* stishovite (SiO2) (P42/mnm), (100) surface, 8.5 Å film: HSE06@PBE EA 3.52 eV [expt.: SiO2 (amorphous): electron affinity 0.9 eV (298 K)]
* A-type scandia, (0001) facet, 11.1 Å film: DFT-PBE EA 3.17 eV